Computed values

Calculations on the vacancy–H complex (V_F–Hᵢ) in fluorite calcium difluoride (charge 0, atom: Ca with 1 H at 2.35 Å and 7 F at 2.35 to 2.36 Å, 2.4 Å from the defect) with PBEsol ΔSCF on r²SCAN geometries (remark: such values missed their lab check, which had only other elements; the H fills the vacancy) yield a core-level Ca 2p binding-energy shift (relative to the perfect crystal) of -0.27 eV.